{"formula": "amorphous HfO2 with 6.7 OH/nm²", "case": "reaction O-H* + Hf(NMe2)4 → O-Hf(NMe2)3* + HNMe2 (Hf(NMe2)4 = tetrakis(dimethylamido)hafnium) at a full inhibitor layer of (dimethylamino)dimethyl(3,3,3-trifluoropropyl)silane (bound by SiMe2(C2H4CF3)(NMe2) + H* → SiC5H10F3* + C2H7N; 1.7 per nm²), cell footprint 1.19 nm²", "xc": "r2SCAN+rVV10", "remark": "not checked against measurements; a surface atom is drawn up, over an unknown barrier; one patch of a glass that a learned potential made", "reaction energy (from the separated reactants to the adsorbed products) [eV]": -0.73, "reaction energy (from the separated reactants to the separated products) [eV]": -0.28}
{"formula": "dried amorphous SiO2, with strained, exposed Si and 1.4 free OH per nm²", "case": "reaction [C2H6N]* + Ru(tmm)(CO)3 → [C2H6N]Ru(tmm)(CO)2* + CO (Ru(tmm)(CO)3 = tricarbonyl(trimethylenemethane)ruthenium) at a full inhibitor layer of (dimethylamino)trimethylsilane (bound by SiMe3(NMe2) → SiC3H9* + C2H6N*; 0.7 per nm²), 1.45 nm² cell", "xc": "rev-vdW-DF2//r2SCAN+rVV10", "remark": "not checked against measurements; one patch of a glass that a learned potential made; the slab has a lower form", "reaction energy (from the separated reactants to the adsorbed products) [eV]": 1.33, "reaction energy (from the separated reactants to the separated products) [eV]": 1.49}